First-principles data

Formula, Space group, System, observed, Functional, Remark, Result
AuCrMn2N, "P2, no. 3", "arsenic substitutional on gold (As_Au), 1 in 6", -, GGA-PBEsol, -, length of lattice vector a 3.873 Å; cell length b 3.823 Å; unit-cell parameter c 3.873 Å; average distance from the impurity site to the 12 nearest atoms 2.676 Å; relative change in mean atomic volume -2.148 %
stannite copper zinc tin sulphide, -, -, "density 4.54 g/cm³ (kesterite, powder, measured density, not X-ray, direct density measurement), a = 5.427, c = 10.848 Å (kesterite, powder, X-ray diffraction)", GGA-PBEsol, -, crystallographic density Dx 4.693 g/cm³; average nearest-neighbor distance 2.301 Å; length of lattice vector a 5.374 Å; unit-cell parameter c 10.77 Å; mean separation ⟨d⟩ between copper and its 4 closest neighbors 2.272 Å
MnO2 (manganese(IV) oxide), "Fd-3m, no. 227", "iron substitutional on manganese (Fe_Mn), 1 in 8", -, GGA-PBEsol, not the ground state, total magnetization of the cell 23 μ_B; maximum atom-resolved spin moment 2.582 μ_B
Cu4Ni4Pd, "I4/mmm, no. 139", "(001) slab, 3.5 Å film", -, EAM (force field), -, surface energy σ 1.69 J/m^2